Computed values

compound  space group  method  remark  highest phonon wavenumber at q = 0 (without LO–TO splitting) [cm-1]
tetragonal Ag2 Al2 Sr1  #129  HSEsol  without LO-TO splitting  252
hexagonal Al1 Mg1 Ni2  #194  DFT-HSE06  without LO-TO splitting  347
Ru8Si  I4/mmm  DFT-PBEsol  without LO-TO splitting  269
monoclinic Al3 Cu8  #12  SevenNet-0 (machine-learned potential)  without LO-TO splitting  309
triclinic Cu2 F8 Sb1 Sr1  #2  SevenNet-l3i5 (machine-learned potential)  without LO-TO splitting  406
hexagonal Au1 Ga1 La1  #194  DFT-PBEsol  without LO-TO splitting  180
hexagonal Bi2 Cu1 Zr6  #189  DFT-PBEsol  without LO-TO splitting  217
rhombohedral Ca1 Se3 Te1 Zn3  #160  PET-OMAD-S (machine-learned potential)  without LO-TO splitting  264